Q: What does r²SCAN+rVV10 with HSE06 band edges give for Te-site F (F_Te) in 3R-molybdenum ditelluride (Wyckoff site 3a, x = 0, y = 0, z = 0.25)?
A: The zero-phonon line (ZPL) for hole capture at q = 0 is 0.78 eV, the relaxation energy for hole capture in charge state 0 is 0.42 eV, the average phonon energy ⟨ħω⟩ for hole trapping at a defect of charge 0 is 15 meV, the lower bound on the electron–phonon coupling strength (Huang–Rhys S) for hole capture at defect charge 0 is 27.1, the crossing-point barrier for nonradiative multiphonon hole capture by the center in charge state 0 is 0.08 eV and the PL band maximum ħω_max for radiative capture of a VBM hole in charge state 0 is 0.36 eV.